Simulation summary

Y2Rh5Zn5 (Pmmm, no. 47)
functional: r²SCAN
mean atoms-in-molecules (AIM) basin volume for Y: 15.9 Å³
mean atoms-in-molecules (AIM) basin volume for Rh: 20.0 Å³
mean atoms-in-molecules (AIM) basin volume for Zn: 13.2 Å³